Formula & Symmetry & Case & Theory & Remark & Result \\
\hline
hexagonal GaFe$_6$Ge & P-6m2 & (0001) biaxial strain, ε = -3% & WC & - & DOS within ~0.2 eV of E$_F$ 0.675 states/eV per atom; spin polarization near the Fermi level -9.20 %; maximum local spin moment 2.141 μB; ΔE vs. the undeformed cell 28.94 meV atom⁻¹; average in-plane normal stress (+ tensile, − compressive) -13.94 GPa \\
tetragonal NiFe$_2$W & P4/mmm & (001) biaxial strain, ε = +0.8% & r²SCAN & - & volume per atom 12 Å^3/atom \\
tetragonal InCu$_2$U$_2$ & P4/mbm & - & PBEsol & not the ground state & lowest zone-center optical phonon frequency (negative if imaginary) 23.46 cm^-1 \\
SrCaO4 & C2 & - & AM05 & - & volume per atom 14 Å^3/atom \\
hexagonal Ga$_2$RuZr$_6$ & P-62m & - & LDA & - & formation energy -0.5 eV/atom \\
hexagonal K$_4$Na$_2$AsBi & P-6m2 & - & HSE06 & - & volume per atom 36 Å^3/atom \\
rhombohedral Ga$_5$In$_2$P$_6$Sb & R3m & - & LDA & doubtful: it includes the strain energy of another functional's geometry & formation energy -0.3 eV/atom \\
orthorhombic InSbS$_3$ & Cmc2$_1$ & - & r2SCAN+D3(BJ) & - & formation energy -0.5 eV/atom \\